First-principles data

| Crystal | Space group | System | Theory | Result |
|---|---|---|---|---|
| PbCdTe2 | C2/m | -1% biaxial strain in the (001) plane | DFT (PBEsol) | elastic strain energy 1.544 meV atom⁻¹; average in-plane stress (σ_xx + σ_yy)/2 (tensile > 0) -0.788 GPa |
| AuBiNH | R3m, No. 160 | - | vdW-DF | V/N 18.0 A^3/atom |
| WSSe | - | two-dimensional structure | HSE06@PBE | calculated min. direct gap 2.372 eV |
| h-BN | P63/mmc | +1.5% uniaxial strain along [1-100] | rev-vdW-DF2 | elastic strain energy 5.039 meV atom⁻¹; applied uniaxial stress (σ > 0 for tension) 12.25 GPa |